formula	space group	case	theory	remark	result
gaseous CoCl2Br	-	name: bromodichlorocobalt	r2SCAN-D4//ωB97X-D3(BJ)	not checked against measurements; this method's vertical and adiabatic electronic energies are in an impossible order, so at least one is poor	vertical ionization energy 10.65 eV
polar Pca2₁ phase of ZrO2 with 12.5 cat.% Ga and compensating vacancies on 3.12% of O sites	-	(111)-oriented film at +2% epitaxial strain, biaxial, one Zr28Ga4O62 special quasirandom structure, uniform switching through the Pbcm phase, oxygen ions passing through the cation planes	HSE06 on r2SCAN+rVV10 geometries	not checked against measurements; the polar phase is strongly distorted; includes an atom's hop to another site	switching barrier 160.4 meV per formula unit
wurtzite cadmium(II) selenide	-	Fe in an interstitial position (Fe_i)	r2SCAN+rVV10 with HSE06 band edges	a lower state may be missing	zero phonon line (hole capture at charge +1) 1.02 eV; relaxation energy (hole capture at charge +1) 0.40 eV; mean phonon energy (hole capture at charge +1) 18 meV; lower bound on the Huang Rhys factor (hole capture at charge +1) 22.0; classical barrier to nonradiative capture (hole capture at charge +1) 0.24 eV; emission width at 300 K (hole capture at charge +1) 0.34 eV
ordered Mg0.75Cd0.25Te	P-43m	F-on-Te substitution (F_Te), ordered alloy	DD-RSH-CAM	-	distance from the F atom to its nearest neighbour, Mg (charge +1) 1.90 Å; displacement of the F atom from the lattice site (charge +1) 1.11 Å; distance from the F atom to its nearest neighbour, Mg (charge -1) 1.89 Å; displacement of the F atom from the lattice site (charge -1) 1.52 Å
V_Si near the SiO2/Si0.75Ge0.25(001) interface (Si0.75Ge0.25 strain-relaxed)	-	1.2 Å into the Si0.75Ge0.25 from interface 1, at a site bonded to 1 Ge + 1 O + 2 Si, Fermi level at the VBM of Si0.75Ge0.25, against Si	HISS	one site in one model; includes a wider rearrangement of the stack; its rebonding leaves an atom further out short of a bond; not converged with the cell's size; not checked against measurements	formation energy (charge -1) 4.09 eV; formation energy (charge -2) 5.46 eV
gaseous BBr2SiBrF2	-	-	ωB97X-D3(BJ)	-	dipole moment 1.41 D
gallium(III) arsenide (GaAs)	-	Co in an interstitial position (Co_i), charge +1, spin 1, about Td symmetry, nucleus: Ga with 4 As at 2.45 to 2.47 Å, 4.71 Å from the atom with the most spin, mean of 12 alike	r2SCAN on HSE06 geometries	the isotropic part lacks core polarization; in a test radical the isotropic part was over 25% off the all-electron value	isotropic ⁶⁹Ga hyperfine coupling a 11.3 MHz; axial ⁶⁹Ga hyperfine coupling b (A∥ = a + 2b) 0.94 MHz
Rh	Fm-3m	randomly placed F atoms on Rh sites, 5.8 per 100 lattice sites, atoms at rest, averaged over directions	r2SCAN + Kubo-Greenwood on PBEsol geometries	many defects may have changed form on relaxing	residual resistivity 21.7 μΩ cm; residual resistivity per defect concentration 3.8 μΩ cm per % of sites
theta-aluminium oxide	-	H in an interstitial position complexed with a Mg-on-Al substitution (H_i–Mg_Al), charge -1, spin 1/2, on the Al site with 6 O at a mean 1.93 Å, about C1 symmetry, nucleus: H with 1 O at 1.43 Å, part of the defect and with the most spin	DFT-HSE06	this charge is never the stable one	isotropic ¹H hyperfine coupling a 777 MHz; axial ¹H hyperfine coupling b (A∥ = a + 2b) 12.2 MHz; net spin on the atom (in its Voronoi cell) 0.499 electrons; net s spin on the atom (in its PAW sphere) 0.202 electrons; net p spin on the atom (in its PAW sphere) 0.011 electrons
gaseous NbFCl	-	name: chlorofluoroniobium	G0W0@ωB97X-D3(BJ)//ωB97X-D3(BJ)	not checked against measurements	binding energy of occupied level 1 (counted from the highest, with levels of like energy grouped) 8.4 eV; binding energy of occupied level 2 (counted from the highest, with levels of like energy grouped) 8.9 eV; binding energy of occupied level 3 (counted from the highest, with levels of like energy grouped) 12.2 eV; binding energy of occupied level 4 (counted from the highest, with levels of like energy grouped) 12.8 eV; binding energy of occupied level 5 (counted from the highest, with levels of like energy grouped) 15.1 eV; binding energy of occupied level 6 (counted from the highest, with levels of like energy grouped) 15.9 eV
aluminium nitride (AlN)	-	N vacancy defect complexed with a B-on-Al substitution (Vac_N–B_Al), charge 0, spin 1/2, about Cs symmetry, nucleus: Al with 3 N at 1.89 to 1.90 Å, 3.36 Å from the atom with the most spin	PBEsol on HSE06 geometries	-	quadrupole coupling eQVzz/h of ²⁷Al 8.46 MHz; net spin on the atom (in its Voronoi cell) 0.061 electrons
reaction SiH2I2* → SiHI2* + H* on Si-terminated CoSi2(111) precovered with 2.7 Me-amd per nm²	-	1.49 nm² cell, Me-amd: N,N'-dimethylacetamidinate	rev-vdW-DF2	the layer has a lower arrangement that the search missed; the barrier may be too low, as DFT didn't follow the whole path	Si-H distance in the transition state (breaking bond) 1.68 Å; magnitude of the transition state's imaginary frequency (rigid slab) 204 cm-1; net Bader charge on the adsorbate in the transition state -0.52 e; zero-point correction to the forward barrier -0.08 eV
Al2O3 on GaN(0001)	-	O vacancy with added 2 F (charge 0; 0.7 Å into the amorphous Al2O3 from the interface at the Ga face (0001) of GaN; nearest its centre are F at 0.9 Å, F at 1.4 Å and Ga at 1.8 Å) in a stack	PBEsol on HSE06 geometries	atoms' shifts narrowly missed their lab check; one small model of the interface; the glass has partly ordered	initial-state O 1s binding-energy shift caused by the defect (one atom 2.9 Å from the defect's centre) -0.48 eV; initial-state N 1s binding-energy shift caused by the defect (one atom 2.9 Å from the defect's centre) -0.02 eV; initial-state O 1s binding-energy shift caused by the defect (one atom 3.0 Å from the defect's centre) 0.03 eV; initial-state Ga 2p binding-energy shift caused by the defect (one atom 3.1 Å from the defect's centre) -0.09 eV; initial-state Al 2p binding-energy shift caused by the defect (one atom 3.1 Å from the defect's centre) -0.17 eV; initial-state N 1s binding-energy shift caused by the defect (one atom 3.2 Å from the defect's centre) 0.02 eV
Ru	P63/mmc	Ar trapped at a vacancy, Ar next to 12 Ru	RPBE on rescaled r2SCAN geometries	not checked against measurements; the small cell strains the interstitial, raising its energy	binding energy of interstitial Ar to the vacancy (positive if they attract, without zero-point energy) 7.76 eV; binding energy of interstitial Ar to the vacancy (positive if they attract, with zero-point energy from r2SCAN) 7.81 eV
hydroxylated (-111) surface of monoclinic ZrO2 with 4.5 bridging OH groups per nm²	-	F atom (bonded to N; one of 3 alike) of intact adsorbed NF3, adsorbed at an areal density of 0.75/nm²	r2SCAN+rVV10	at best metastable, as a reacted form is lower	bond length F-N 1.38 Å; height above the adsorbate-free surface's top heavy atom 1.6 Å
zinc-blende-phase Al0.75Sc0.25N alloyed with As on 8.33% of the anion sublattice	-	stress-free, Al36Sc12N44As4 SQS supercell, one configuration	r2SCAN+rVV10	-	effective coordination number of As 4.0; mean bond length of As 2.391 Å
amorphous indium zinc oxide with an atomic In:Zn ratio of 1:2	-	O atom (neighbours Zn at 1.89 Å (which has 4 O), Zn at 1.93 Å (3 O), Zn at 2.00 Å (4 O), Zn at 2.24 Å (4 O); 2.97 Å from the defect) at an O vacancy holding one H (charge +1; as H on metal; the missing O was bonded to 4 Zn; nearest metals Zn at 1.9 Å, Zn at 1.9 Å, Zn at 2.4 Å, Zn at 3.1 Å and Zn at 3.2 Å)	r2SCAN ΔSCF	not checked against measurements; a learned potential made the glass; without the cell's charged background, about 0.2 eV higher per unit of positive charge	core-level O 1s binding-energy shift (relative to its element's mean in the defect-free film) 0.04 eV
magnesia (MgO)	-	O vacancy defect complexed with a Ga-on-Mg substitution (Vac_O–Ga_Mg), most stable geometry for each charge state	DFT-r2SCAN	not checked against measurements	relaxation volume (charge -1, Fermi level at the valence band top) 14.1 Å³; relaxation volume (charge -1, Fermi level at the conduction band bottom) 4.3 Å³; slope of the formation energy with tensile biaxial strain in the (001) plane (charge -1, Fermi level at the valence band top, minimum over orientations) -234 meV/%; slope of the formation energy with tensile biaxial strain in the (001) plane (charge -1, Fermi level at the valence band top, maximum over orientations) -188 meV/%; slope of the formation energy with tensile strain under uniaxial stress along [110] (charge -1, Fermi level at the valence band top, minimum over orientations) -111 meV/%; slope of the formation energy with tensile strain under uniaxial stress along [110] (charge -1, Fermi level at the valence band top, maximum over orientations) -89 meV/%
hydroxylated (010) surface of β-Ga2O3 with terminal and bridging OH densities of 5.8 and 5.8 nm⁻², respectively	-	reaction O-H* + AlMe3 → O-AlMe2* + CH4 (first ligand exchange), surface supercell of 1.37 nm²	ωB97M-V//r2SCAN+rVV10	not checked against measurements	adsorption energy before reaction (negative if bound) -1.53 eV; reaction energy (from the separated reactants to the separated products) -3.06 eV; reaction energy (from the separated reactants to the separated products, at the best site found) -3.14 eV; reaction energy (from the separated reactants to the adsorbed products, before desorption) -3.26 eV; desorption energy of the gaseous product 0.21 eV
reaction Si3H8* → SiH3SiHSiH3* + H* on Si-terminated PtSi(011) (axes b < a < c) precovered with 15.8 Si per nm²	-	A = 1.58 nm²	harmonic transition-state theory on r2SCAN+rVV10//rev-vdW-DF2	the same calculation in rev-vdW-DF2 missed its lab check on clean surfaces' barriers; the surface itself rearranges; the layer rearranges into a lower form than its reference; an adsorbed state may be short-lived; the search may have missed a lower arrangement of the layer	log10 of the backward rate constant in s⁻¹ (300 °C, per site at unit coverages) -4.2
silicon (100) surface in the 2×1 reconstruction with one hydrogen atom bonded to each dimer atom	-	C atom (in C5H7NiO2; bonded to O and 2 C; one of 2 alike) of the adsorbed product of the step Si-H* + Ni(acac)2 → Si-Ni(acac)* + Hacac, adsorbed at an areal density of 0.85/nm²	r2SCAN ΔSCF on r2SCAN+rVV10 geometries	not checked against measurements; the product may have lower forms	initial-state part of the C 1s shift (relative to C bonded to O and 2 C in gaseous Ni(acac)2) 0.34 eV
wurtzite GaN co-doped with Be (16.7% of cation sites) and Si (16.7% of cation sites)	-	unstressed, one Ga32Be8Si8N48 SQS, uniform polarity inversion across the flat-layer hexagonal state	DFT-r2SCAN	not checked against measurements	switching barrier 491.2 meV per formula unit; energy of the reversed state relative to the start, with the dopants left in place 0.2 meV per formula unit; spontaneous polarization (half the charge switched along c) 141.7 μC/cm²
HfZrO4	Pc	Al on Zr's site next to W on Hf's site, polar orthorhombic phase, Hf and Zr in alternate (001) planes, charge +2, spin 1/2, about C1 symmetry, nucleus: Al with 6 O at 1.92 to 1.99 Å, part of the defect, 1.93 Å from the atom with the most spin	r2SCAN on HSE06 geometries	-	quadrupole coupling eQVzz/h of ²⁷Al 3.17 MHz; net spin on the atom (in its Voronoi cell) -0.009 electrons
aqueous conversion of [Pb(C2H7NO)2(H2O)]²⁺ (roughly square pyramidal, singlet, ligand bound by 2 alcohol OH and 2 amine N, protonated at coordinated alcohol O ×2) to [Pb(C2H7NO)2(H2O)2]²⁺ (square pyramidal, singlet, ligand bound by 1 alcohol OH and 2 amine N, protonated at alcohol O and coordinated alcohol O)	-	balanced by liquid water; ligand, in any protonation state: ethanolamine	ωB97M-V/SMD//B3LYP-D4 with no outer waters	not checked against measurements	standard Gibbs energy change at 25 °C 22.2 kJ/mol
reaction of TiI4(g) with 6 SiH3Cl(g) to give TiSi2(s), SiI4(g), 3 SiH2Cl2(g) and 6 H2(g)	-	-	ωB97M(2) with measured sublimation enthalpies and rev-vdW-DF2's formation energy of the solid	the same calculation in ωB97M-V missed its lab check	reaction enthalpy at 298 K -0.72 eV
F diffusion along the Σ17 (530)[001] symmetric tilt grain boundary in bcc W	-	-	DFT-PBEsol	the same calculation in r2SCAN missed its lab check	migration barrier of the interstitial F (along [001]) 0.61 eV; migration barrier of the interstitial F (along [3-50]) 1.66 eV
amorphous 1:2:1 indium-gallium-zinc oxide	-	O atom (of a hydroxyl; neighbours Zn at 2.02 Å (which has 4 O), In at 2.22 Å (6 O), In at 2.28 Å (6 O); H at 0.989 Å; 0.99 Å from the defect) at interstitial H (charge -1; as a hydroxyl; nearest metals Zn at 2.3 Å, Ga at 2.6 Å, In at 2.7 Å, In at 2.7 Å and In at 2.8 Å)	DFT-r2SCAN	such values missed their lab check; a learned potential made the glass; metals trap two of the electrons, and in HSE06 such forms are almost never as stable as charge +1; includes a lasting rearrangement of the glass	quadrupole coupling C_Q of ¹⁷O -4.69 MHz; field-gradient asymmetry η 0.76
extra O atom at an interstitial site near the amorphous La2O3/amorphous SiO2 interface	-	a-La2O3, distance to interface 1 = 4.4 Å, q = +2: bonds to 2 La + 1 Si, q = -2: bonds to 2 La + 1 Si	DFT-r2SCAN	one site in one model; includes a wider rearrangement of the stack; the defect moves or rebonds away from this site; its depth differs with its charge; the same calculation in HSE06 missed its lab check	effective correlation energy U (charge -1) -1.23 eV
a single Sn adatom on Ir(111)	-	-	transition-state theory on PBEsol with r2SCAN+rVV10's prefactor	the same calculation in r2SCAN+rVV10 missed its lab check on barriers	rate per path of hopping in the easiest direction (25 °C) 1.2e+10 s⁻¹; rate per path of hopping in the easiest direction (100 °C) 3.2e+10 s⁻¹
Ni_3/m-HfO2(-111) with 2.3 terminal OH/nm² and 2.3 bridging OH/nm²	-	not reacted with the substrate	rev-vdW-DF2	the same calculation in r2SCAN+rVV10 missed its lab check; rests on an intact structure that is metastable against reacting with the surface	energy of the heaped or upright form less the flat-lying form 0.14 eV
TS for gas-phase protolytic ligand exchange between HfF4 and CH3C(O)OH forming Hf(CH3C(O)O)F3 with release of HF	-	singlet-state reaction	ωB97X-D3(BJ)	-	H-F distance (forming bond) 1.03 Å; H-F Mayer bond order (forming bond) 0.69
bare Al(111)	-	surface Al atom (bonded to 9 Al, and to Ti of the adsorbate; 0.1 Å above the adsorbate-free surface's top heavy atom; one of 2 alike) beside intact adsorbed Ti(NMe2)4, coverage 0.91 per nm²	r2SCAN ΔSCF on r2SCAN+rVV10 geometries	its lab check passed, but had no case like this; partly dissociated, with a bond stretched by over 18%	core-level Al 2p3/2 binding energy (from the Fermi level, calibrated to one measured line) 72.43 eV; core-level Al 2p3/2 binding-energy shift (relative to the substrate's own line) -0.22 eV; initial-state part of the Al 2p3/2 shift (relative to the substrate's own line) -0.18 eV; final-state (screening) part of the Al 2p3/2 shift (relative to the substrate's own line) -0.04 eV